DFT results

When VMn5Al2Si10 (P2) (double counting: fixed, bands: r2scan, kelvin: 600) is calculated with r²SCAN+DMFT at 600 K with a fixed double counting, the resistivity's change with a tenth of the assumed scattering rate is 48 %.
We ran PBEsol, with HSE06's band energies on 2H-SiC (P63mc) (carriers: both) and found that its acoustic phonons' share of the electrons' resistance, to the nearest 5% is 20 %, its electrons' density-of-states mass on HSE06's bands is 0.56 mₑ, its hole mobility from full matrix elements, along the best axis is 150 cm²/(V s), its hole mobility in the basal plane, where the crystal is tetragonal, trigonal or hexagonal is 150 cm²/(V s), its hole mobility along c, where the crystal is tetragonal, trigonal or hexagonal is 120 cm²/(V s) and its weighted hole mobility, the mobility times the density-of-states mass to the power 3/2 is 300 cm²/(V s).
We ran DFT (r2SCAN) on triclinic Zn5Ga6O14 (P-1, triclinic) and found that its net moment is 0.00 μB/atom.
When ZrTiTe4 (P2/m) is calculated with r²SCAN+rVV10, the net moment is 0.00 μB/atom.